Simulation summary

When baddeleyite-type tantalum oxide nitride is calculated with r2SCAN meta-GGA, the net spin moment is 0.00 μB per atom.

When RbTl2LaS3 (space group P21/m) is calculated with r²SCAN+rVV10, the net spin moment is 0.00 μB per atom.

When rhombohedral AlBe4Pt (space group R-3m) is calculated with r2SCAN meta-GGA, the net spin moment is 0.00 μB per atom.

When rhombohedral O6UW (space group R-3) is calculated with r²SCANh, the net spin moment is 0.00 μB per atom.

We ran r²SCAN+rVV10 on triclinic AlNaSn5 (space group P1) and found that its net spin moment is 0.00 μB per atom.

We ran r2SCAN meta-GGA on orthorhombic Au2CdPd3 (space group Cmmm) and found that its net spin moment is 0.00 μB per atom.

We ran r2SCAN meta-GGA on monoclinic nickel(IV) oxide (space group C2/m) and found that its net spin moment is 0.00 μB per atom.

We ran HSE06 hybrid DFT on trigonal B21N5O24 (space group P312) and found that its net spin moment is 0.00 μB per atom.

We ran r²SCAN+rVV10 on trigonal BiSbTe (space group P3m1) and found that its net spin moment is 0.00 μB per atom.

We ran DFT (PBEsol) on Tm5Pb3Ge (space group P63/mcm) (remark: 4f moments left out) and found that its net spin moment is 0.00 μB per atom.

When Ni2HgAl3 (space group R-3m) is calculated with r2SCAN meta-GGA, the net spin moment is 0.00 μB per atom.

When SrTc2Ge2 (space group Imma) is calculated with r2SCAN meta-GGA, the net spin moment is 0.00 μB per atom.

When hexagonal LiNbSeTe (space group P63mc) is calculated with r2SCAN meta-GGA, the net spin moment is 0.00 μB per atom.

When orthorhombic B6CrLi2MgP12Re2 (space group Cmc21) is calculated with HSE06 hybrid DFT, the net spin moment is 0.00 μB per atom.

We ran r2SCAN meta-GGA on trigonal AlO6ScTe (space group P321) and found that its net spin moment is 0.00 μB per atom.

We ran HSE06+D3 on SiAsTe (space group Pnna) and found that its net spin moment is 0.00 μB per atom.

We ran r²SCAN+U on monoclinic Cu2Nb4O11 (space group P21) and found that its net spin moment is 0.00 μB per atom.

We ran DFT (PBEsol) on monoclinic F6SnTi (space group C2) and found that its net spin moment is 0.00 μB per atom.

We ran r2SCAN meta-GGA on hexagonal Mg2N2OTa (space group P63/mmc) and found that its net spin moment is 0.00 μB per atom.

When cubic AlMo2Ti (space group Fm-3m) is calculated with r2SCAN meta-GGA (remark: the magnetic order is undecided), the net spin moment is 0.23 μB per atom.

We ran r²SCAN+U on monoclinic CrMnO6V (space group P21) and found that its net spin moment is 0.00 μB per atom.

When triclinic O5Tl5V (space group P1) is calculated with r²SCAN+rVV10, the net spin moment is 0.00 μB per atom.

When BiSbAsTe3SI (space group R3m) is calculated with rev-vdW-DF2, the net spin moment is 0.00 μB per atom.

We ran r2SCAN meta-GGA on magnesite (MgCO3) (space group R-3c) and found that its net spin moment is 0.00 μB per atom.

When Sc3Sb2S (space group P-3m1) is calculated with r²SCAN+rVV10, the net spin moment is 0.00 μB per atom.

When trigonal Ba2InLiTe3 (space group P-3m1) is calculated with r²SCAN+rVV10, the net spin moment is 0.00 μB per atom.

We ran PBE0 on tetragonal strontium hafnium oxide (space group P4mm) and found that its net spin moment is 0.00 μB per atom.

We ran r2SCAN meta-GGA on rhombohedral La4Nb4O15Ti (space group R-3c) and found that its net spin moment is 0.09 μB per atom.

We ran r2SCAN meta-GGA on tetragonal AsPd4Zn2 (space group P4/mmm) and found that its net spin moment is 0.00 μB per atom.

When monoclinic Cs2P7Tl (space group Cm) is calculated with r²SCAN+rVV10, the net spin moment is 0.00 μB per atom.

When trigonal C16F3Li5 (space group P321) is calculated with r2SCAN meta-GGA, the net spin moment is 0.00 μB per atom.

We ran r2SCAN meta-GGA on cubic LiRu2Ti (space group Fm-3m) and found that its net spin moment is 0.00 μB per atom.